First-principles data

compound  case  functional  remark  binding energy of the reactant to the surface (negative if bound) [eV]  ΔE (separated reactants → product) [eV]  reaction energy from separated reactants to product at the most favorable site found [eV]
α-cristobalite SiO2(101) with 4.9 NH2 per 100 Å²  etch step (*O)3Si(OH) + H2O(g) → (*O)2Si(OH)2 + *OH (H2O breaking the Si-O back bond, with a neighbouring group of the surface as the proton's relay), A_cell = 1.63 nm²  rev-vdW-DF2//r²SCAN+rVV10  not checked against measurements; the surface is metastable, as it has a lower form  -0.51  0.04  -0.05